DFT results

Crystal; Symmetry; Case; Theory; Remark; E_f [eV]
gamma-Si3N4; Fd-3m; neutral Si vacancy (6-fold site), 28-atom cell, N-rich; LAK; doubtful: it includes the strain energy of another functional's geometry; 7.11
ZrTiPt2Sn2; R3m; neutral platinum-on-titanium antisite defect, 24-atom supercell, elemental reference states; MACE-MPA-0 (machine-learned potential); -; 2.15
NbSiC2; R3m; neutral carbon vacancy defect (next to 1 Nb and 3 Si), 28-atom supercell, elemental reference states; PET-OMAD-S (machine-learned potential); -; 1.38
Ca2Mg4AsN3; Cm; neutral lithium in an interstitial position, 50-atom supercell, elemental reference states; PBE; -; 0.62
WMoN2; P63/mmc; neutral W vacancy, 32-atom cell, from the pure elements; r2SCAN; doubtful; 0.35
Al2NP; P3m1; neutral phosphorus vacancy defect, biaxially strained by -2% in the (0001) plane (ordered-cell indices), supercell of 36 atoms, chemical potentials of the pure elements; SevenNet-l3i5 (machine-learned potential); -; 1.20
Ge5Si9; Cm; neutral silicon vacancy defect (site 5 of 9), Si-rich case, periodic cell with 42 atoms; PBE; doubtful; 2.48
NiPS3; C2/m; neutral phosphorus-on-nickel antisite defect, 30-atom supercell, elemental reference states; PBE+D3(BJ); -; 1.73
TiCrCo4; F-43m; neutral Co-on-Ti antisite, 24-atom cell, from the pure elements; SevenNet-0 (machine-learned potential); -; 2.13
L12 NiPt3; Pm-3m; neutral Ni vacancy, 32-atom cell, Pt-rich; r2SCAN; doubtful: it includes the strain energy of another functional's geometry; 0.33
TiPt3SSe7; Pm; neutral Ti-on-Se antisite (site 7 of 7), 24-atom cell, from the pure elements; r2SCAN+rVV10; doubtful: it includes the strain energy of another functional's geometry; 0.62
ReSTe; I-4m2; neutral sulfur vacancy defect, 24-atom supercell, elemental reference states; PBEsol; -; 3.85
dhcp Pd; P63/mmc; neutral C interstitial, 36-atom cell, from the pure elements; PET-MAD-S 1.6 (machine-learned potential); -; 0.48
HfTiSi4; F222; neutral silicon vacancy defect (14-fold site), 36-atom supercell, elemental reference states; PET-MAD-S 1.6 (machine-learned potential); -; 1.77
PdSeS; Pca21; neutral palladium vacancy defect, 24-atom supercell, elemental reference states; r2SCAN+rVV10; -; 1.93
B2NP; R3m; neutral P-on-B antisite (next to 3 N and 1 P), 28-atom cell, from the pure elements; r2SCAN; doubtful: it includes the strain energy of another functional's geometry; 2.58